Computed values

compound & space group & theory & theoretical blueshift of the absorption onset from the bandgap [eV] & absorption threshold for vertical transitions at α = 10 μm⁻¹ [eV] & 589 nm absorption coefficient due to k-conserving transitions [per μm] & ideal solar cell efficiency for a 0.5 μm thick absorber with direct absorption only [%] \\
\hline
KSbSeS & C2, #5 & r2SCAN+rVV10 shifted to the HSE06 gap & 0.19 & 2.76 & 0.97 & 18.6 \\
BaNpVO$_{6}$ & P312, #149 & r2SCAN shifted to the HSE06 gap & 0.16 & 2.65 & 0.00 & 9.5 \\